monoclinic ZrO2 in P21/c, (010) surface, 10.4 Å film / DFT (LDA) / ionization potential: 3.93 eV
Cd2SeTe in P3m1, (11-20) surface plane, 6.7 Å slab / SCAN / ionization potential: 5.83 eV
BaSnF4 in P4/nmm, sheet, 2 layers / optB86b-vdW / ionization potential: 5.74 eV
InGaSeTe in P3m1, ultrathin sheet, layer number N = 1 / DFT (LDA) (remark: doubtful) / ionization potential: 5.61 eV